Simulation summary

amorphous HfO2 loaded with 7.5 nm⁻² HBr, starting from the bare surface, recoil ejection of HfBr3 from the surface, outward normal recoil of the whole HfBr3 group, 2 Hf-Br and 1 Hf-O bonds to the surface, Hf 1.29 Å below the highest atom, 1.19 nm² cell at 0 K by DFT-r2SCAN (remark: a learned potential made the glass) → mean Bader charge of the O bonded to it (before the kick) -1.33 e